Calculated properties

CoFe₂Mn in No. 160, (0001) in-plane biaxial strain of -0.5%; DFT-PBEsol (remark: doubtful); density of states within about 0.2 eV of the Fermi level 1.398 states/eV per atom; mean Fermi velocity 2.491 10⁵ m/s; spin polarisation near the Fermi level -4.67 %; largest spin moment on one atom 2.219 μB
CsCl-type LiAu in Pm-3m; DFT-PBEsol (remark: doubtful); mean Fermi velocity 8.827 10⁵ m/s
ordered Hf₀.₅Zr₀.₅O₂ in No. 7, (001) in-plane biaxial strain of -2.4%; GW (G₀W₀@PBEsol); calculated smallest direct gap 5.822 eV
KLi2BN2 in I4/mmm, +1% biaxial strain in the (110) plane; DFT (LDA) (remark: without LO-TO splitting); highest zone-center phonon 1705 cm⁻¹
Cl₂CuLi in No. 123; SevenNet-l3i5 (machine-learned potential); formation energy -1.0 eV per atom
PbSrTi2O6 in P4mm; DFT-PBE; volume 13 Å³ per atom
BrClCsISn in No. 123, under uniaxial strain of -1.2% in the [100] direction; DFT (r2SCAN); lattice constant c 22.17 Å; density 4.026 g/cm³; mean distance to the nearest neighbour 3.119 Å; shortest distance from Sn to its first shell of neighbours 2.726 Å; longest distance from Sn to its first shell of neighbours 3.052 Å; mean transverse strain 0.149 %
Al₂HfO₆Sr in No. 123; revTPSS; calculated band gap 2.2 eV